Calculated properties

Within transition-state theory with Eckart tunneling on ωB97M-V//ωB97X-D3(BJ), the PtCl(CO)2 + SiH3Cl abstraction channel of the gas-phase PtCl2(CO)2 + SiH3 reaction (remark: not checked against measurements; in ωB97M-V at 300 °C it's limited by collisions, so only an upper bound; overstated, as the saddle lies below the reactants; strong spin-orbit coupling is left out) is found to have a log10 of the reaction probability per collision (100 °C, high-pressure limit) of 0.0, a log10 of the reaction probability per collision (200 °C, high-pressure limit) of 0.0, a log10 of the reaction probability per collision (300 °C, high-pressure limit) of 0.0 and a log10 of the reaction probability per collision (400 °C, high-pressure limit) of -0.1.
Indium on the molybdenum site in 2H-molybdenum disulfide [P63/mmc, hexagonal] was studied in r2SCAN+rVV10 with HSE06 band edges (remark: this method missed its lab check), where its lowest stable charge equals -2 e.
polar orthorhombic (Pca21) HfO2 with Al on 3.12% of the cation sites and Ta on 3.12% of the cation sites (stress-free, one quasi-random Hf30AlTaO64 cell, uniform polarization reversal with oxygen crossing the cation planes, through Pbcm) was studied in DFT-PBEsol (remark: not checked against measurements), where its switching barrier equals 163.6 meV per formula unit, its energy of the reversed state relative to the start, with the dopants left in place equals -1.6 meV per formula unit and its spontaneous polarization (half the charge switched along c) equals 70.4 μC/cm².
A Ga atom (with a share of the trapped electrons; neighbours O at 1.92, 1.96, 2.03 and 2.18 Å; nearest metal Ga at 2.48 Å; 4.47 Å from the defect) at interstitial H (charge -1; as a hydroxyl; nearest metals Ga at 2.4 Å, Ga at 2.4 Å, In at 2.5 Å, In at 2.6 Å and Ga at 3.0 Å) in amorphous indium-gallium oxide (1:5 In:Ga) was studied in DFT-r2SCAN (remark: such values missed their lab check; a learned potential made the glass; metals trap two of the electrons, and in HSE06 such forms are almost never as stable as charge +1), where its quadrupole coupling C_Q of ⁷¹Ga equals -24.0 MHz and its field-gradient asymmetry η equals 0.84.
Within r2SCAN+rVV10, the band of the Si-H stretch of SiH bonded to three Si (one mode per cell) at the reacting site before the step N-H* + SiMe3(NMe2) → N-SiMe3* + HNMe2 on (NH2 + H)/Si(100)-(2×1) with one pair on every dimer and all pairs oriented alike along the row (computational cell 1.2 nm² in area) is found to have a mean length of the stretching bonds of 1.498 Å and a Cartesian force constant between the bond's two atoms (along the bond) of 15.5 eV/Å².
Within DFT-HSE06, interstitial O in amorphous In-Zn oxide (In:Zn = 1:2) (at a site where it rests at charge 0 as a peroxide ion, with O bonded to In at 2.18 Å, In at 2.23 Å, In at 2.32 Å, and O bonded to Zn at 2.02 Å, Zn at 2.05 Å, Zn at 2.27 Å) (remark: a learned potential made the glass; not checked against measurements, and a related check on crystals missed; a single hole may be bound too weakly; one site in one model; includes a lasting rearrangement of the glass; a lower form of another sort isn't counted) is found to have an effective correlation energy U of -1.09 eV.
An O atom (bonded to 2 In and 1 Ga; 3.30 Å from the defect) at an O vacancy (charge 0; the missing O was bonded to 3 In and 1 Ga; nearest metals In at 1.7 Å, In at 2.2 Å, Ga at 2.2 Å, In at 2.3 Å and Ga at 3.5 Å) in InGaZnO4 (amorphous) was studied in DFT-r2SCAN (remark: such values missed their lab check; a learned potential made the glass; it may ionize in a larger cell), where its quadrupole coupling C_Q of ¹⁷O equals 4.68 MHz and its field-gradient asymmetry η equals 0.45.
Zr-substituted perovskite SrTiO3 (2 Zr on Ti sites per 8 formula units) (one quasi-random cell, stress-free, space group Cc) was studied in r2SCAN+rVV10 (remark: not checked against measurements), where its share of O in the valence band edge equals 0.98, its share of Ti in the conduction band edge equals 0.90 and its share of O in the conduction band edge equals 0.07.
monoclinic P21/c HfO2 doped with 6.25% Sn on the cation sites (fully relaxed, single Hf30Sn2O64 SQS) was studied in DFT (LDA) (remark: not checked against measurements), where its shortest edge of the pseudocubic cell equals 5.050 Å, its middle edge of the pseudocubic cell equals 5.138 Å and its longest edge of the pseudocubic cell equals 5.221 Å.
Within optB88-vdW//rev-vdW-DF2, SiHOCH3 on Si-terminated TaSi2(10-12) (remark: the same calculation in rev-vdW-DF2 missed its lab check; the surface itself rearranges) is found to have a formation energy (against CH4(g), H2O(g), SiH4(g) and H2(g)) of -0.58 eV.
The band of the torsion of OH bonded to Hf (the lower in wavenumber of 2 such; one mode per cell) on a-HfO2 surface at a coverage of 6.7 OH/nm² (computational cell 1.2 nm² in area) was studied in rev-vdW-DF2 (remark: not checked against measurements; one small patch, and a learned potential made the glass; less sure, as it couples to atoms that were held), where its infrared intensity (per cell, field normal to the surface) equals 38 km/mol.
Within r2SCAN+rVV10, O3 adsorbed on a free monolayer of h-BN (coverage 0.74 per nm², intact) (remark: not checked against measurements) is found to have an adsorption energy (negative if bound) of -0.26 eV.
Within optB88-vdW//rev-vdW-DF2, adsorbed SiC on the Ru/Si-terminated (110) surface of CsCl-type RuSi (remark: the same calculation in rev-vdW-DF2 missed its lab check) is found to have a formation energy (against CH4(g), SiH4(g) and H2(g)) of 1.94 eV.
Within B2GP-PLYP-D3(BJ)//ωB97X-D3(BJ), Br atom elimination from CF2ClBr upon gas-phase electron capture to leave the CF2Cl⁻ anion (remark: not checked against measurements) is found to have a thermochemical threshold energy at 0 K of 0.71 eV.
Within r2SCAN+rVV10, the band of the antisymmetric deformation of CH3 bonded to Si (2 modes per cell) at the reacting site after the step SiH3CH3(g) → SiH2CH3* + H* (at two bonded surface atoms (bare Ge and bare Ge)) on Ge(110) slab with H atoms on the remaining surface sites (computational cell 1.4 nm² in area) (remark: not checked against measurements; this method's intensities are noisy on Si and Ge, and weak ones by twofold or more; the product may have lower forms) is found to have an infrared intensity (per cell, field normal to the surface) of 2.3 km/mol.
the asymmetric 33.6° grain boundary (-2 -13 5)/(-3 -3 2) (Σ33) in CsCl-type RuAl was studied in DFT-PBEsol (remark: not checked against measurements), where its grain boundary energy equals 1.67 J/m².
Within DFT-r2SCAN, the (331) twin boundary in C54-phase TiSi2 (axes labelled shortest to longest as a, b, c) is found to have a radius of the largest interstitial hole, to the nearest nucleus of 1.87 Å.
Within ωB97X-D3(BJ), the vapor-phase abstraction reaction of WOF4 with hydrogen atoms producing WOF3 and HF is found to have a H-F distance (new bond in the second product) of 0.93 Å and a H-F Mayer bond order (new bond in the second product) of 0.97.
the aqueous conversion of [Co(C2H3N3)(H2O)5]²⁺ (octahedral, quartet, ligand bound by 1 ring N, protonated at ring N) to [Co(C2H3N3)(H2O)4]²⁺ (trigonal bipyramidal, quartet, ligand bound by 1 ring N, protonated at ring N) (balanced by liquid water; ligand, in any protonation state: 1,2,4-triazole) was studied in ωB97M-V/SMD//B3LYP-D4 with no outer waters (remark: not checked against measurements), where its standard Gibbs energy change at 25 °C equals 26.8 kJ/mol.
The etch step (*O)3Ti(OH) + HF(g) + H2O(g) → (*O)3TiF + H2O(g) + H2O(g) (HF replacing OH, with H2O as the proton's relay; Ti in place of the reacting Si atom) on (101) surface of α-cristobalite SiO2 with a single-silanol density of 4.9 nm⁻² (simulation box with 1.63 nm² in-plane area) was studied in r2SCAN+rVV10 (remark: this method missed its lab check on barriers; a barrierless path may exist; a higher saddle may lie on the way; the saddle covers only a later part of the step; the saddle covers only part of the step), where its reverse barrier (from the adsorbed products) equals 0.14 eV.
dissociative electron ionisation of an isolated MoF molecule into Mo⁺, neutral F and 2 outgoing electrons was studied in r2SCAN-D4//ωB97X-D3(BJ) (remark: not checked against measurements), where its thermochemical threshold energy at 0 K equals 12.30 eV.
an unsupported 6-cation-layer (010) slab cleaved from ferroelectric o-Hf0.5Zr0.5O2 (Pca21) (polar axis: c, ordering: alternate Hf and Zr planes, adsorbate loading per face: 1 HCl per 27 Å²) was studied in r2SCAN+rVV10 (remark: not checked against measurements), where its mean bond length of OH bound to 2 cations (at the surface) equals 2.12 Å and its mean Bader charge of OH bound to 2 cations (at the surface) equals -0.67 e.
Within HSE06 on r2SCAN geometries, the 72 In atoms in In2O3 (amorphous) (defect-free, melt-quenched sample 2) (remark: such values missed their lab check, which had only other elements; a learned potential made the glass) is found to have a mean size of the quadrupole coupling C_Q of ¹¹⁵In (over all) of 210 MHz, a mean size of the quadrupole coupling C_Q of ¹¹⁵In (over the 41 bonded to 5 O) of 221 MHz and a mean size of the quadrupole coupling C_Q of ¹¹⁵In (over the 28 bonded to 6 O) of 194 MHz.
Within r2SCAN+rVV10, a surface O atom (bonded to H and 2 Al, and to Zr of the adsorbate; level with the adsorbate-free surface's top heavy atom) beside the adsorbed product of the step O-H* + O-ZrCl3* → (O)2ZrCl2* + HCl (earlier: ZrCl4 binds at O-H and loses Cl as HCl) on hydroxylated α-Al2O3(0001), with 15.3 bridging OH per nm² (coverage 0.73 per nm²) (remark: the product may have lower forms) is found to have a bond length O-H of 0.97 Å, a shortest bond length O-Al of 1.82 Å, a longest bond length O-Al of 1.93 Å and a bond length O-Zr (to the adsorbate) of 2.54 Å.
the (110) face of rhodium with one zinc atom incorporated substitutionally in its first atomic layer was studied in BEEF-vdW on rescaled rev-vdW-DF2 geometries (remark: the same calculation in rev-vdW-DF2 missed its lab check on pure metals), where its substitution energy (Zn taken from solid Zn, Rh returned to solid Rh) equals -1.31 eV and its segregation energy (from the like site 5.2 Å deep, negative if this site is favored) equals -0.74 eV.
Within r2SCAN molecular dynamics, one impact of a neutral 25 eV Ar atom on Si0.5Ge0.5(100)-(2×1), with one Cl on each dimer atom (incident along the normal, aimed at a point 0.1 Å from the highest atom, which is Cl, on a line that passes 0.10 Å from Cl 2.0 Å above the top and 0.75 Å from Ge at the top, slab at 0 K, depths below the host's highest atom, negative above it) (remark: one trajectory, not a mean) is found to have a depth of the projectile (at 63.9 fs) of -3.78 Å and a depth of the projectile (at 87.5 fs) of -4.35 Å.
Arsenic on the phosphorus site in indium phosphide (InP) (charge state q = 0) was studied in DFT-HSE06, where its distance from As to In (the 4 nearest In) equals 2.62 Å and its stretching force constant between As and In (the 4 nearest In) equals 5.9 eV/Å².
Within harmonic transition-state theory on rev-vdW-DF2, the reaction Al(CH3CH(CH2)CH3)2(Cp)* → Al(CH3CH(CH2)CH3)(Cp)* + CH3CH(CH2)CH3* on Al-terminated θ-CuAl2(001) (remark: this method missed its lab check on barriers) is found to have a log10 of the forward rate constant in s⁻¹ (200 °C) of 9.5, a log10 of the forward rate constant in s⁻¹ (300 °C) of 10.2, a log10 of the forward rate constant in s⁻¹ (400 °C) of 10.6 and a log10 of the reaction probability per collision from the gas (300 °C) of 0.0.
Within PBE0-D3(BJ), the gas-phase reaction [InCl2(OtBu)]2 → 2 InCl2(OtBu) (remark: not checked against measurements) is found to have a dissociation enthalpy at 298 K of 249.4 kJ/mol and a reaction entropy at 298 K and 1 bar of 215 J/(mol K).
the gas-phase ion-pair formation e⁻ + AlH2(NHtBu) → AlH2⁻ + NHtBu⁺ (rearranged) + e⁻ was studied in B2GP-PLYP-D3(BJ)//ωB97X-D3(BJ) (remark: not checked against measurements), where its thermochemical threshold energy at 0 K equals 8.36 eV.
γ-TiAl(110) (Al-terminated) with an atomic N adlayer (slab area 1.37 × 10⁻¹⁴ cm² per cell) was studied in rev-vdW-DF2 (remark: lies above a mixture of thinner and denser layers in rev-vdW-DF2), where its work function (4.4 per nm²) equals 4.11 eV.
Within r2SCAN+rVV10, the reaction MoO2Cl2 → MoOCl2* + O* at a full inhibitor layer of acetic acid (bound by AcOH → C2H3O2* + ½ H2; 7.6 per nm²) on bare (0001) face of ruthenium (1.57 nm² of surface per supercell) (remark: the inhibitors move aside, over an unknown barrier) is found to have a Bader charge of the reacting Ru atom at the transition state of 0.28 e, a Bader charge of the reacting Mo atom at the transition state of 2.39 e and a Bader charge of the reacting O atom at the transition state of -0.99 e.